First-principles data

Formula, Space group, System, Functional, Result
cubic Ge, "Fd3̄m, #227", "Ti_Ge at the perfect screw dislocation, Burgers vector 1/2⟨110⟩, line along ⟨110⟩, core structure: glide set, reconstructed with a double period, one defect per 16.1 Å of line", DFT (r2SCAN), "nearest-neighbor distance of Ti in bulk, q = 0 2.52 angstrom; net charge on the titanium atom from Löwdin population analysis, for the bulk defect with total charge 0 0.95 e; bulk defect relaxation volume (q = 0) 7.1 Å^3"
cubic Si, "Fd3̄m, #227", "undissociated screw dislocation with interstitial Ti at its core,, Burgers vector 1/2⟨110⟩, line along ⟨110⟩, core structure: glide set, reconstructed with a double period, one defect per 15.4 Å of line", DFT (r2SCAN), "dNN(Ti) at the dislocation core, q = +1 2.49 angstrom; Löwdin Q(Ti), core site, charge state +1 0.69 e; m_Hirshfeld(Ti) at the dislocation core, q = +1 0.64 Bohr magnetons; separation between the most favourable binding site and the centre of the dislocation core in charge state +1 1.7 angstrom; Voronoi excess volume, before segregation, of its most favourable core site at charge +1 2.9 %"
C, Fd-3m, "Ti on C's site at the 30° Shockley partial, Burgers vector 1/6⟨112⟩, line along ⟨110⟩, glide plane (111), core structure: glide set, with its core atoms paired along the line, one defect per 10.1 Å of line", DFT (r2SCAN), "dNN(Ti) at the dislocation core, q = 0 1.86 angstrom; Löwdin Q(Ti), core site, charge state 0 0.93 e; separation between the most favourable binding site and the centre of the dislocation core in charge state 0 1.9 angstrom; Voronoi excess volume, before segregation, of its most favourable core site at charge 0 8.4 %"